{"compound": "WRu6Ti5", "space_group": "Cmmm", "method": "PET-OMat-S (machine-learned potential)", "remark": "without LO-TO splitting", "highest phonon wavenumber at q = 0 (without LO–TO splitting) [cm-1]": 315}
{"compound": "Sn2Ge2SeTe3", "space_group": "I4/mmm", "method": "PET-OMAD-S (machine-learned potential)", "remark": "without LO-TO splitting", "highest phonon wavenumber at q = 0 (without LO–TO splitting) [cm-1]": 121}
{"compound": "Pu (plutonium)", "space_group": "Fddd", "system": "(010)-plane biaxial strain: +3.6%, cell clamped out of plane", "method": "r²SCAN", "remark": "doubtful; without LO-TO splitting", "highest phonon wavenumber at q = 0 (without LO–TO splitting) [cm-1]": 159}
{"compound": "SnTiCl6", "space_group": "Fm-3m", "method": "SevenNet-0 (machine-learned potential)", "remark": "without LO-TO splitting", "highest phonon wavenumber at q = 0 (without LO–TO splitting) [cm-1]": 305}